MoO2(acac)2 adsorbed on Mo(110) precovered with 9.1 CO per nm², 1.75 nm² cell, acac: acetylacetonate by r2SCAN+rVV10//rev-vdW-DF2 (remark: the same calculation in rev-vdW-DF2 missed its lab check on clean surfaces; an adsorbed state may be short-lived) -> ΔΔE_ads vs. clean surface (positive = weaker binding) 2.28 eV
SiH3N(CH3)2 on Si-terminated CoSi2(111) with 5.4 Co atoms per nm² preadsorbed, surface cell area 1.12 nm² by optB88-vdW//rev-vdW-DF2 (remark: the same calculation in rev-vdW-DF2 missed its lab check on clean surfaces; an adsorbed state may be short-lived; it may split as it lands; it binds differently on the clean surface) -> ΔΔE_ads vs. clean surface (positive = weaker binding) -1.81 eV